Q: What does HSE06 give for a (010)-oriented surface of Y2Fe2CSn2 [C2/m, no. 12] (10.1 Å slab) (remark: doubtful)?
A: The work function is 4.11 eV.

Q: What does r2SCAN give for a (110)-oriented film of Co2ZnSi (~11 Å thick, indexed on the ordered crystal's axes, outermost Co replaced by Ir)?
A: The work function is 4.88 eV.

Task: estimate the r2SCAN result for a (11-20)-oriented surface of La2CoNiO6 [R-3, no. 148] (8.1 Å slab).
Answer: work function 5.06 eV

Task: estimate the vdW-DF2 result for a (001)-oriented film of Mg2Zr2Zn (~10 Å thick, indexed on the ordered crystal's axes, outermost Mg replaced by Cd).
Answer: work function 4.00 eV

Q: What does r²SCAN+rVV10 give for a (010)-oriented surface of Ti4FeNi [Cmmm, no. 65] (14.3 Å slab) (remark: doubtful)?
A: The work function is 3.90 eV.

Q: What does WC give for a (11-20)-oriented surface of Hf3ZrBi2As2 [P3m1, no. 156] (3.9 Å slab)?
A: The work function is 4.38 eV.

Task: estimate the r²SCAN+rVV10 result for the (001) surface of VP4 [C2/c] (5.4 Å film).
Answer: work function 5.23 eV

Task: estimate the HSE06 result for a (100)-oriented surface of La3Ni2N3P2 [I4/mmm, no. 139] (7.5 Å slab).
Answer: work function 2.77 eV

Q: What does r2SCAN give for a (001)-oriented surface of ullmannite (nickel antimony sulfide) (8.8 Å slab)?
A: The work function is 4.71 eV.

Task: estimate the PBEsol result for a (100)-oriented surface of Zr2Co2Al [P4/mbm, no. 127] (6.9 Å slab).
Answer: work function 3.62 eV

Q: What does r2SCAN give for a (10-11)-oriented surface of YNi6Ge6 [P6/mmm, no. 191] (3.8 Å slab)?
A: The work function is 4.51 eV.

Task: estimate the r²SCAN+rVV10 result for a (0001)-oriented surface of Ba4Au3 [R-3m, no. 166] (9.1 Å slab).
Answer: work function 2.31 eV